Calculated properties

Calculations on a C–F defect pair (C_Si–F_C) in 4H-SiC (on the hexagonal site of Si and the quasi-cubic site of C, and after taking an electron on the hexagonal site of C and the hexagonal site of Si, net spin 1 μB at charge -2 and 0 μB at charge -3, in a metastable form at charge -3) with DD-r2SCAN (remark: one charge is never the lowest (negative U); such values missed their lab check) yield a 0 K emission peak width (FWHM) for capture of a VBM hole by the -3 charge state of 0.35 eV.
With HISS, we obtain for a N–Ta defect pair (N_O–Ta_Hf) in monoclinic HfO2 (on the O site with 3 Hf neighbours at a mean 2.08 Å, net spin 1 μB at charge +3 and 0 μB at charge +2, in a metastable form at charge +3) (remark: one charge is never the lowest (negative U); the pair isn't bound at some charges; such values missed their lab check) a free-to-bound emission linewidth at 0 K (electron capture in charge state +3) of 0.59 eV.
Calculations on a F–Mn defect pair (F_N–Mn_Ga) in GaN (net spin 4 μB at charge +2 and 5 μB at charge +1) with DD-r2SCAN (remark: such values missed their lab check) yield a free-to-bound emission linewidth at 0 K (electron capture in charge state +2) of 0.49 eV.